Simulation summary

InGaZnO₄ in P2/m, monoclinic, complex formed by a Li substitutional on Zn and a missing O atom (Li_Zn–V_O), Ga and Zn ordered in rows, charge 0, spin 1/2, on the O site with 3 In and 1 Zn at a mean 2.12 Å, about Cs symmetry, nucleus: In with 5 O at 2.13 to 2.19 Å, with the most spin by PBEsol on HSE06 geometries (remark: this charge is never the stable one; the isotropic part lacks core polarization) -> indium-115 isotropic HFC constant 1198 MHz, b(¹¹⁵In) (A∥ = a + 2b) 26.0 MHz
bixbyite In2O3 in Ia-3, interstitial O, charge +1, spin 1/2, about C1 symmetry, nucleus: In with 6 O at 2.13 to 2.25 Å, 4.85 Å from the atom with the most spin by HSE06 (remark: the isotropic part lacks core polarization) -> indium-115 isotropic HFC constant -4.25 MHz, b(¹¹⁵In) (A∥ = a + 2b) 0.53 MHz